r2SCAN+rVV10 predicts that Ba2CuAuSb2 [No. 187] has a mean net atomic charge of Ba from Bader analysis of 1.33 e, a mean net atomic charge of Cu from Bader analysis of -0.19 e, a mean net atomic charge of Au from Bader analysis of -0.84 e and a mean net atomic charge of Sb from Bader analysis of -0.82 e.